Computed values

| formula | symmetry | theory | remark | result |
|---|---|---|---|---|
| La4Se5S | Immm | r2SCAN+rVV10 | has imaginary modes | most negative vibrational frequency of the lattice -19 cm⁻¹; max. phonon frequency 263 cm⁻¹; highest LO phonon frequency at Γ 259 cm⁻¹ |
| CuInHfTe3 | Cmcm | r2SCAN+rVV10 | has imaginary modes | most negative vibrational frequency of the lattice -13 cm⁻¹ |
| K2MgCl4 | #139 | r2SCAN+rVV10 | has imaginary modes | most negative vibrational frequency of the lattice -25 cm⁻¹; max. phonon frequency 369 cm⁻¹; highest LO phonon frequency at Γ 369 cm⁻¹ |
| La4AsP2N | #63 | r2SCAN+rVV10 | has imaginary modes | most negative vibrational frequency of the lattice -55 cm⁻¹ |
| BaNb2O3(AsO4)2 | R-3m | r2SCAN | has imaginary modes | most negative vibrational frequency of the lattice -79 cm⁻¹; max. phonon frequency 1044 cm⁻¹; highest LO phonon frequency at Γ 1044 cm⁻¹ |
| BaSi2O2N2 | Pbcn | r2SCAN | has imaginary modes | most negative vibrational frequency of the lattice -15 cm⁻¹; max. phonon frequency 1092 cm⁻¹ |
| Ba2YBiO6 | #201 | r2SCAN | has imaginary modes | most negative vibrational frequency of the lattice -72 cm⁻¹; max. phonon frequency 706 cm⁻¹ |
| Cs2SiTeS2 | #12 | r2SCAN+rVV10 | has imaginary modes | most negative vibrational frequency of the lattice -12 cm⁻¹; max. phonon frequency 583 cm⁻¹; highest LO phonon frequency at Γ 581 cm⁻¹ |
| SnTeO4 | #30 | r2SCAN | has imaginary modes | most negative vibrational frequency of the lattice -99 cm⁻¹; max. phonon frequency 696 cm⁻¹; highest LO phonon frequency at Γ 696 cm⁻¹ |
| AsTeSe3 | #11 | r2SCAN+rVV10 | has imaginary modes | most negative vibrational frequency of the lattice -28 cm⁻¹; max. phonon frequency 243 cm⁻¹ |
| BiMo2O7(O3) | P21/m | r2SCAN+rVV10 | has imaginary modes | most negative vibrational frequency of the lattice -46 cm⁻¹; max. phonon frequency 1083 cm⁻¹ |
| B19 TiPt | Pmma | r2SCAN | has imaginary modes | most negative vibrational frequency of the lattice -45 cm⁻¹; max. phonon frequency 292 cm⁻¹ |